DFT results

α-cristobalite SiO2(101) surface with 4.9 single silanol groups/nm², reaction O-Ga(NMe2)2* + NH3 → O-Ga(NH2)(NMe2)* + HNMe2 (co-reactant's ligand exchange; following O-H* + Ga(NMe2)3 → O-Ga(NMe2)2* + HNMe2; the grafted Ga is bonded to one O and one OH of the surface), computational cell spanning 1.63 nm^2 by HSE06-D3(BJ)//r²SCAN+rVV10 with a ωB97M-V cluster correction (remark: not checked against measurements; includes a rearrangement of the surface) -> energy change on reactant adsorption (adsorbed minus separated) -0.86 eV
amorphous Si3N4 with 4.3 F and 4.3 NH per nm², etch step (*N)2(*NH)SiF + HF(g) → (*N)(*NH)SiF2 + *NH (HF breaking the Si-N back bond (to *N)), at the Si that starts bonded to F at 1.59, N at 1.69, N at 1.80 and N at 1.84 Å, whose 1.80 Å bond breaks, 1.16 nm² cell by r²SCAN+rVV10 (remark: not checked against measurements; one patch of a glass that a learned potential made; one site of one small amorphous model; the surface is metastable, as it has a lower form) -> energy change on adsorption of the intact reactant (negative if bound) -0.50 eV, ΔE_rxn (separated reactants → product, best site found) -2.29 eV